First-principles data

[r2SCAN] In-Ga-Zn oxide (amorphous, 5:1:3 metal atomic ratio), In atom (bonded to 5 O; 3.96 Å from the defect) at interstitial H (charge -1; as H on metal; nearest metals In at 1.8 Å, In at 1.9 Å, Zn at 2.7 Å, Zn at 3.4 Å and In at 3.4 Å) (remark: such values missed their lab check, which had only other elements; a learned potential made the glass; usually not the lowest form at this charge; includes a lasting rearrangement of the glass): quadrupole coupling C_Q of ¹¹⁵In = 291 MHz, field-gradient asymmetry η = 0.49